Calculations on Tl₆WO₁₂ (space group R-3) ([11-20]–[0001] shear strain: +6.75%) with r²SCAN yield a calculated min. direct gap of 0.559 eV.

Calculations on HfTi3Bi2P2 (space group P3m1) with r²SCAN+rVV10 yield a V/N of 19.3 Å³ per atom.